First-principles data

| Crystal | Symmetry | System | Functional | Remark | Result |
|---|---|---|---|---|---|
| LaLuO3(11-20) slab | P63/mmc | 7.6 Å thick film | r2SCAN meta-GGA | - | surface energy 1.16 J/m2 |
| zinc-blende ZnS | F-43m | Ti substituting for Zn, 1 in 16 | GGA-PBEsol | - | net spin moment of the cell 1.991 μB; largest spin moment on one atom 1.208 μB |
| Sc4In2Al2ON7 | Cm | close pair | PET-OMat-S (machine-learned potential) | - | interaction energy of the pair (negative for attraction) 0.612 eV |
| CaPdBi(100) slab | Pnma | 3.7 Å thick film | HSE06 hybrid DFT | doubtful: it includes the strain energy of another functional's geometry | surface energy 0.77 J/m2 |
| rhombohedral Cs4PbBr6 | - | Bi substituting for Pb (Bi(Pb)), 1-in-4 replacement | optPBE-vdW | doubtful: it includes the strain energy of another functional's geometry | substitution energy 2.28 eV |
| NiSi2 | Fm-3m | - | r2SCAN+rVV10 | - | density of states within about 0.4 eV of the Fermi level 0.281 states/eV per atom |
| Ti4CrAlN2 | P-6m2 | - | mBEEF | - | density of states within about 0.4 eV of the Fermi level 0.503 states/eV per atom; spin polarisation near the Fermi level 10.79 %; largest spin moment on one atom 2.923 μB |
| CaPdAs2 | P21/m | - | r2SCAN+SOC | - | density of states within about 0.4 eV of the Fermi level 0.331 states/eV per atom |
| Sr3AlO | Pm-3m | neutral O vacancy, 40-atom cell | GGA-PBEsol | - | density of states within about 0.4 eV of the Fermi level 0.731 states/eV per atom |
| Rb2ZrCl6 | I4/m | - | HSE06 hybrid DFT | - | elastic constant C44 1.83 GPa; Poisson's ratio (Hill average) 0.331; longitudinal speed of sound in a polycrystal 2.027 km/s; transverse speed of sound in a polycrystal 1.020 km/s; elastic Debye temperature 107.8 K |
| Sn4S6SeTe | Cm | - | HSE06 hybrid DFT | - | calculated widest gap near the Fermi level 0.992 eV; calculated gap between filled and empty levels 0.992 eV |
| Mg2Ir5CuB2 | P4/mbm | Zn substituting for Ir (4-fold site), 1 in 20 | optPBE-vdW | doubtful | substitution energy 0.83 eV |
| Ti3Ni13 | P-6m2 | - | GGA-PBEsol | - | density of states within about 0.4 eV of the Fermi level 1.074 states/eV per atom; spin polarisation near the Fermi level -22.49 %; shear modulus (Hill average) 94.03 GPa; Young's modulus (Hill average) 246.5 GPa; elastic constant C11 353.6 GPa; elastic constant C12 163.3 GPa |
| Sn2Cd2S2TeSe | Pmm2 | - | r2SCAN meta-GGA | - | energy of mixing from SnCdSSe and SnCdSTe in the Pmmn structure 7.153 meV/atom |
| V6WGe | Pm-3 | Zr substituting for W, 1 in 4 | r2SCAN meta-GGA | - | density of states within about 0.4 eV of the Fermi level 0.908 states/eV per atom |
| Mg3RhCu2 | P4/mmm | - | HSE06 hybrid DFT | - | calculated band gap 0.00 eV |
| HfFePd6 | P63/mmc | neutral Pd-site vacancy (V(Pd)) (site 1 of 2), 32-atom host supercell | r2SCAN meta-GGA | - | mean outward shift of the defect site's first shell of neighbours -0.033 Å; largest shift of a host atom 0.072 Å |
| Pb3Cd3S5Se | P1 | neutral S-site vacancy (V(S)) (site 4 of 5), 24-site supercell, all Δμ = 0 relative to the elemental phases | HSE06 hybrid DFT | doubtful: it includes the strain energy of another functional's geometry | formation energy 2.14 eV |
| CsGdTe4 | P4/nbm | neutral Gd-site vacancy (V(Gd)), 24-atom host supercell | HSE06 hybrid DFT | - | calculated gap between filled and empty levels 0.000 eV |
| Zr4Os | P-1 | - | BEEF-vdW | - | volume 20.9 Å³/atom |
| LaO2(010) slab | Amm2 | 7.4 Å thick film | r2SCAN meta-GGA | - | electron affinity 1.90 eV |
| Sn3Si5C6Ge2 | P1 | N substituting for C (site 4 of 6), 1 in 12 | GGA-PBEsol | - | substitution energy -0.84 eV |
| K2PbSn2Se4 | C2/m | - | MACE-MPA-0+D3(BJ) (machine-learned potential) | - | volume 30.1 Å³/atom |
| RbMo3S3 | P63/m | Mn substituting for Mo (Mn(Mo)), with 16.7% manganese | SCAN+rVV10 | doubtful: the moment doesn't fit the electron count, so bands are partly filled on this k-mesh | calculated gap between filled and empty levels 0.000 eV |
| Mg3CdZn2Te6 | Cm | - | GW (G₀W₀@r2SCAN) | - | calculated widest gap near the Fermi level 2.655 eV; calculated gap between filled and empty levels 2.655 eV |
| Ti3Ga | - | slab cut parallel to the (111) plane, t ≈ 9 Å, outermost Ga atoms replaced with Al | GGA-PBEsol | - | work function 4.53 eV |
| BaAuO2 | C2/m | - | HSE06 hybrid DFT | - | volume 23.3 Å³/atom |
| alpha-WO3 | P4/nmm | Re substituting for W (Re(W)), 1-in-8 replacement | MS0 | - | substitution energy 2.63 eV |
| ScAl2(11-20) slab | P6/mmm | 13.4 Å thick film | mBEEF | - | work function 4.48 eV |
| ZrTaMo14 | Cmmm | - | r2SCAN meta-GGA | - | lattice constant a 6.355 Å; lattice constant b 8.985 Å; lattice constant c 9.005 Å |
| VSn2TaSe8 | P2/m | - | PET-OMat-S (machine-learned potential) | doubtful: it includes the strain energy of another functional's geometry | formation energy -0.49 eV/atom |
| Ag7Cu | Fm-3m | Zn substituting for Cu, 1 in 4 | GGA-PBEsol | - | lattice constant a 8.026 Å; mean distance from the doped site to its 12 nearest neighbours 2.853 Å; change in volume per atom 0.435 % |